We ran PET-OMAD-S+D3(BJ) (machine-learned potential) on a two-dimensional structure of 3R-MoS2 (space group R3m, no. 160) (3 layers) and found that its cleavage energy is 0.92 J/m2.
When a two-dimensional structure of ordered In0.5Ga0.5Se (space group P3m1, no. 156) (1 layer) is calculated with PET-OMat-S+D3(BJ) (machine-learned potential), the cleavage energy is 0.30 J/m2.
When a two-dimensional structure of ZrSn3S8 (space group C2/m, no. 12) (2 layers) is calculated with SevenNet-l3i5+D3(BJ) (machine-learned potential), the cleavage energy is 0.35 J/m2.
We ran SevenNet-l3i5+D3(BJ) (machine-learned potential) on a two-dimensional structure of HfO2 (space group P-3m1, no. 164) (3 layers) and found that its cleavage energy is 0.38 J/m2.